Computed values

Compound, Space group, measured, Theory, Remark, Energy of formation [eV per atom]
V3MnLi2O8, "P63mc, hexagonal", -, AM05, doubtful: it includes the strain energy of another functional's geometry, -2.15
ZrSi2, "Cmcm, orthorhombic", "formation enthalpy -159 kJ/mol (C49, 298 K)", r²SCAN+rVV10, doubtful: it includes the strain energy of another functional's geometry, -0.69
HfSi5N8, "R-3m, rhombohedral", -, r2SCAN, -, -1.02
AgSbTeSe, "R3m, rhombohedral", -, RPBE, doubtful: it includes the strain energy of another functional's geometry, -0.09
Ga2S2Te, "I41md, tetragonal", -, PBE, -, -0.57
FeBaF4, "Cmc21, orthorhombic", -, PBE+U, -, -3.41
AuLi2KO2, "Ama2, orthorhombic", -, PBE, -, -1.09
CuSn3O4, Pmm2, -, r2SCAN, doubtful: it includes the strain energy of another functional's geometry, -1.14
BaPbTi2O6, Imm2, -, PBEsol, -, -2.82
ordered In0.5Ga0.5As, "P3m1, trigonal", -, r2SCAN, -, -0.38
InGaAlP3, Imm2, -, PBE+D3(BJ), -, -0.39
Ta3HfC4, "C2/m, monoclinic", -, LDA, doubtful: it includes the strain energy of another functional's geometry, -0.82
Ni6BSi2, "P-62m, hexagonal", -, PBE, -, -0.48
W2MoN3, "I4/mmm, tetragonal", -, PBE, -, -0.06
ordered Hf0.375Zr0.625N, "P3m1, trigonal", -, MACE-MPA-0 (machine-learned potential), -, -1.73
WReSe4, P-6m2, -, SCAN, doubtful: it includes the strain energy of another functional's geometry, -0.26